{"compound": "monoclinic O6P4S", "space_group": "No. 14", "system": "under an applied pressure of 3 GPa", "method": "PBEsol+D3(BJ)", "hole mass (harmonic mean over directions) [m_e]": 0.667}
{"compound": "monoclinic ordered Ag2CdSi0.5Ge0.5S4", "space_group": "No. 6", "system": "(001) plane strained biaxially by +2%", "method": "GGA-PBEsol", "hole mass (harmonic mean over directions) [m_e]": 0.400, "energy relative to the unstrained cell [meV/atom]": 4.272, "mean in-plane stress, positive in tension [GPa]": 1.629}
{"compound": "monoclinic Ba2OSe3Si", "space_group": "No. 11", "method": "r²SCAN", "remark": "doubtful", "hole mass (harmonic mean over directions) [m_e]": 0.591}
{"compound": "LaYAl2O6", "space_group": "R32", "method": "r²SCAN", "remark": "doubtful", "hole mass (harmonic mean over directions) [m_e]": 1.040}